KLiZnO2 (C2/m), Al substituting for Zn, 1 in 6 by DFT-r2SCAN -> substitution energy -1.93 eV
ordered In$_{0.875}$Ga$_{0.125}$Se, neutral $\mathrm{Ga_{Se}}$ (site 3 of 4) in a sheet, 32-atom cell by DFT-r2SCAN (remark: doubtful) -> total magnetization of the cell 0.333 μ_B, maximum spin magnetic moment on a single atom 0.059 μ_B
tetragonal SrHfO3 (I4/mcm) by DFT-PBEsol -> cell volume per atom 13.4 Å³/atom
Ta3Mo2Rh (P4/mmm), (110) surface, 9.1 Å film by DFT-r2SCAN -> DOS within ~0.2 eV of E$_F$ 0.763 states/eV per atom
thallium copper zirconium selenide (TlCuZrSe$_3$) (Cmcm), (1 1 0) surface, 3.7 Å film by DFT-HSE06 -> computed bandgap energy 0.92 eV
calcium scandium molybdenum oxide (Ca$_2$ScMoO$_6$) (C2/m) by optB88-vdW+U -> DOS within ~0.4 eV of E$_F$ 0.011 states/eV per atom, maximum spin magnetic moment on a single atom 0.854 μ_B
SrAuAs (P-6m2) by DFT-HSE06 -> DOS within ~0.4 eV of E$_F$ 0.077 states/eV per atom
AsBaCaCdP (0 1 0) surface (Cmc2$_1$), 8.6 Å film by DFT (LDA) -> CBM depth below vacuum 2.08 eV
Br$_6$GePb$_2$ (P$\bar{3}$1m), $\mathrm{Sn_{Pb}}$, 1 in 6 by DFT-r2SCAN (remark: doubtful: it includes the strain energy of another functional's geometry) -> substitution energy 0.78 eV
intermetallic EuZnAl$_3$ (F222) by DFT-PBEsol -> computed bandgap energy 0.00 eV
intermetallic CrCo$_2$ (0 1 0) surface (Cmcm), 6.4 Å film by MACE-MPA-0 (machine-learned potential) -> surface energy 2.62 J m⁻²
ordered TiPtSe$_{3.5}$Te$_{0.5}$ (Pm), $\mathrm{Mo_{Pt}}$ (next to 5 Se and 1 Te), 1 in 4 by r2SCAN+rVV10 -> unit-cell parameter a 6.223 Å, b-axis lattice constant 3.659 Å, unit-cell parameter c 11.89 Å, average nearest-neighbor distance at the 6-coordinate dopant site 2.585 Å, per-atom volume change ΔV/V$_0$ -0.092 %